Simulation summary

Formula & Space group & System & Method & Remark & Result \\
\hline
AgInSe$_{2}$ (AISe) & R$\bar{3}$m & - & DFT (PBEsol) & - & mean density of states in a window of roughly ±0.2 eV centred on E$_{F}$ 0.374 states/eV per atom; mean carrier speed at the Fermi energy 4.680 10⁵ m/s \\
Ag$_{5}$Sn & C2 & ε$_{biax}$ = -3% in the (100) plane, all other strains zero & r2SCAN+SOC & - & mean density of states in a window of roughly ±0.2 eV centred on E$_{F}$ 0.262 states/eV per atom \\
Ca$_{3}$AlN$_{3}$ & P4/mmm & under uniaxial strain of +2% in the [001] direction & HSE06 hybrid DFT & - & mean density of states in a window of roughly ±0.2 eV centred on E$_{F}$ 0.132 states/eV per atom; strain-induced change in total energy 2.448 meV atom⁻¹; longitudinal stress in uniaxial tension (+) or compression (−) 2.371 GPa \\
Mo$_{3}$Ru & Pm$\bar{3}$n & - & r2SCAN meta-GGA & - & mean density of states in a window of roughly ±0.2 eV centred on E$_{F}$ 1.087 states/eV per atom \\
MgRu$_{2}$ZnGa$_{2}$ & P$\bar{3}$m1 & - & HSE06 hybrid DFT & - & mean density of states in a window of roughly ±0.2 eV centred on E$_{F}$ 0.336 states/eV per atom; Hill shear modulus 44.60 GPa; E$_{VRH}$ 121.6 GPa; second-order elastic constant C$_{11}$ 280.5 GPa; second-order elastic constant C$_{12}$ 122.8 GPa; second-order elastic constant C$_{13}$ 70.57 GPa \\
B19 TiAu martensite & - & under biaxial strain of +1% in the (001) plane & HSE06 hybrid DFT & doubtful: the average over energy may be far from the value at the Fermi level itself, and can even change the other way & mean density of states in a window of roughly ±0.2 eV centred on E$_{F}$ 0.500 states/eV per atom \\
ScHf3O2S2 & P3m1 & - & DFT (PBEsol) & - & mean density of states in a window of roughly ±0.2 eV centred on E$_{F}$ 0.593 states/eV per atom; Hill shear modulus 84.09 GPa; E$_{VRH}$ 217.7 GPa; second-order elastic constant C$_{11}$ 274.4 GPa; second-order elastic constant C$_{12}$ 104.0 GPa; second-order elastic constant C$_{13}$ 142.9 GPa \\
PtPdSi$_{4}$ & P4/mmm & at 5 gigapascals & r2SCAN+SOC & - & mean density of states in a window of roughly ±0.2 eV centred on E$_{F}$ 0.261 states/eV per atom \\